Simulation summary

A random solid solution of Sr$_2$V$_{0.125}$Sn$_{0.875}$O$_4$ in I4/mmm was studied in r2SCAN+U, where its average first-neighbour V–O interatomic distance equals 1.96 Å and its average first-neighbour Sn–O interatomic distance equals 2.05 Å.
Within DD-RSH-CAM, the S vacancy (V$_{\mathrm{S}}$) in InCu$_3$BaS$_4$ in Ama2 (Wyck. 4b, frac. coords. 0.25 0.41 0.73) (remark: further charges may be stable) is found to have a (+2/0) CTL above the VBM of 0.37 eV and a (+2/0) CTL below the CBM of 2.23 eV.